Crystal  Space group  Case  Theory  Remark  Result
methanol on clean Co(0001)  -  undissociated, 1.19 molecules/nm²  vdW-DF2  -  shortest bond from adsorbate O to surface Co 2.29 angstrom
reaction Mo((CH3)3CN)2(N(CH3)2)* → Mo((CH3)3CN)2* + N(CH3)2* on Si-terminated Mo3Si(110)  -  -  harmonic transition-state theory on optB88-vdW//rev-vdW-DF2  the same calculation in rev-vdW-DF2 missed its lab check on barriers  log₁₀ of the forward rate constant k_f (s⁻¹) at 200 °C 7.1; log₁₀ of the forward rate constant k_f (s⁻¹) at 300 °C 8.1; log₁₀ of the forward rate constant k_f (s⁻¹) at 400 °C 8.8; log10 of the backward rate constant in site⁻¹ s⁻¹ at 300 °C and unit coverages 2.9
vapor-phase conversion of RhCl(CO)2 to Rh(CH3N(CH3)NH)(CO)2 by protonolysis with (CH3)2NNH2 (byproduct HCl)  -  -  transition-state theory with Eckart tunneling on ωB97M-V//ωB97X-D3(BJ)  this method missed its lab check on rates; overstated, as the saddle lies below the reactants; the pair may be trapped as a complex  log10 per-collision reaction probability (HPL, 100 °C) -1.0; log10 per-collision reaction probability (HPL, 200 °C) -2.1; log10 per-collision reaction probability (HPL, 300 °C) -3.0; log10 per-collision reaction probability (HPL, 400 °C) -3.6
aqueous species Co(C6H4O2)2²⁻  -  distorted tetrahedral, quartet, ligand bound by 4 phenolic O; ligand, in any protonation state: catecholate  B3LYP-D4/C-PCM with no outer waters  -  largest harmonic wavenumber 3182 cm-1
a-Si3N4 with 4.3 NH2/nm² and 4.3 NH/nm²  -  reaction C2F3O2* + H2 → CF3COOH + H* at a full inhibitor layer of CF3COOH (bound by CF3COOH + NH2* → C2O2F3* + NH3; 3.4 per nm²), 1.16 nm² supercell, gas pressure 10 Pa  transition-state theory on rev-vdW-DF2//r2SCAN+rVV10  r2SCAN+rVV10 missed its lab check on layers' densities and losses; its edge-sharing tetrahedra may be unusually reactive; one patch of a glass that a learned potential made; the loss may only thin the layer; the slab has a lower form  log10 of the site-normalized net reaction rate in s⁻¹ at 150 °C, with competing channels neglected -19.8; log10 of the site-normalized net reaction rate in s⁻¹ at 250 °C, with competing channels neglected -15.5; log10 of the site-normalized net reaction rate in s⁻¹ at 350 °C, with competing channels neglected -12.7; log10 of the site-normalized net reaction rate in s⁻¹ at 450 °C, with competing channels neglected -10.6
amorphous oxide of In and Zn in the atomic ratio 1:5  -  O atom (bonded to 1 In and 3 Zn; 3.95 Å from the defect) at interstitial H (charge +1; as a hydroxyl; nearest metals Zn at 2.5 Å, Zn at 2.5 Å, Zn at 2.5 Å, Zn at 2.6 Å and Zn at 2.7 Å)  HSE06 on r2SCAN geometries  such values missed their lab check; a learned potential made the glass; the sign means little, as η is near 1  ¹⁷O C_Q -1.75 MHz
amorphous indium gallium zinc oxide with an atomic ratio of In:Ga:Zn = 3:1:1  -  O atom (bonded to 2 In and 2 Zn; 3.07 Å from the defect) at interstitial H (charge +1; as a hydroxyl; nearest metals In at 2.5 Å, Zn at 2.6 Å, In at 2.8 Å, In at 2.8 Å and Zn at 2.8 Å)  DFT-r2SCAN  such values missed their lab check; a learned potential made the glass; includes a lasting rearrangement of the glass  ¹⁷O C_Q 3.34 MHz; quadrupolar asymmetry parameter η_Q 0.73
cubic diamond (carbon)  -  Zn_i, with 1 × 10²⁰ cm⁻³ of charge-neutral defects  HSE06 (partly with r2SCAN force constants) + T-matrix and Boltzmann transport  the same calculation in r2SCAN missed its lab check; from a small supercell, whose images affect the defect strongly  relative reduction in κ_ph (300 K) 82 %; increase in thermal resistivity at 300 K 1.8 m K/kW
CoAl (cobalt aluminide)  Pm-3m  Cl_i, energetically preferred site, Cl with 4 Co and 2 Al neighbors  DFT-r2SCAN  run without spin, though r2SCAN would give the crystal moments  d_min(Cl-Co) 1.98 angstrom; d_min(Cl-Al) 2.06 angstrom; d(Cl–nearest ideal Al site) 1.56 angstrom
chlorine-covered (110) surface of silicon  -  reaction AsH3(g) + Cl* → AsH2* + HCl(g) (exchange with a surface group; the two bonds swap partners) at a surface Si atom, 1.25 nm² supercell  RPBE//r2SCAN+rVV10  not checked against measurements; includes the strain of a crowded layer  transition-state energy above the adsorbed reactants 4.01 eV; transition-state energy relative to the separated reactants 4.13 eV
amorphous indium gallium zinc oxide with an atomic ratio of In:Ga:Zn = 1:1:2  -  In atom (bonded to 5 O at 2.09 to 2.37 Å), quenched sample no. 3, free of defects  r2SCAN with semicore states  such values missed their lab check, which had only other elements; a learned potential made the glass  ¹¹⁵In quadrupolar coupling constant C_Q -258 MHz
cluster of 6 Ta atoms on freestanding single-layer MoS2 with one S vacancy per 16 top-layer S sites  -  most favorable lying-down configuration  r2SCAN+rVV10  the flat form isn't level  d_min(Ta-Ta) in the cluster 2.56 angstrom; min. distance to a surface sulfur atom 2.32 angstrom; Bader net charge on the supported cluster (positive = electron-deficient) 3.98 e; net Hirshfeld spin moment of the cluster 0.1 μB; cluster/support interaction energy with the isolated cluster kept at its adsorbed geometry (positive for attraction) 13.87 eV